Computed values

## 6H-SiC in P63mc, started as P63mc (form 2)
DFT-PBE results
energy difference ΔE with respect to the R3m phase: -0.15 meV atom⁻¹